Calculations on CaCdBe2F8 [I-4, No. 82] with HSE06 yield a calculated Eg of 8.00 eV. With r2SCAN, we obtain for MgHf3C2N2 [R-3m] a heat of formation of -1.36 eV atom⁻¹. Calculations on Na2Ti4O9 [P21/m, No. 11] with r2SCAN+rVV10 yield a calculated Eg of 3.63 eV. With r2SCAN+rVV10, we obtain for RbKBi(BO3)(CO3) [R-3m, No. 166] a heat of formation of -1.95 eV atom⁻¹. With r2SCAN, we obtain for Ta2V4O15 [P4/n, No. 85] a heat of formation of -2.68 eV atom⁻¹. Calculations on Cs2Ti3Bi4Se [R-3m] (no spin) with r2SCAN+rVV10 yield a heat of formation of -0.55 eV atom⁻¹. With HSE06, we obtain for LaP5 [P21/m, No. 11] a calculated Eg of 0.61 eV. With DD-r2SCANH with spin-orbit coupling, we obtain for CuIn3P2S2 [P-4m2, No. 115] a calculated Eg of 0.89 eV.